First-principles data

r2SCAN+U+rVV10 predicts that NaTi2I6 (space group C2) has an energy above hull of 33 meV/atom, a density of 4.58 g/cm³ and a formation energy with spin-orbit coupling of -1.033 eV/atom.